DFT results

Task: estimate the PBEsol ΔSCF on r2SCAN+rVV10 geometries result for a Si atom (in H8NSi3; bonded to 2 H and N, and to O of the surface) of reacted trisilylamine (split into H8NSi3 (on O and Zn) and H (on Ga)) on bare amorphous InGaZnO4 (coverage 0.86 per nm²) (remark: not checked against measurements; one small patch, and a learned potential made the glass; other products may be lower).
Answer: core-level Si 2p3/2 binding-energy shift (relative to Si bonded to 3 H and N in gaseous SiH3(NSi2H6)) 0.38 eV